According to DFT-PBE, LuNa2IO6 (space group R3, no. 146) has an energy of formation of -1.61 eV/atom.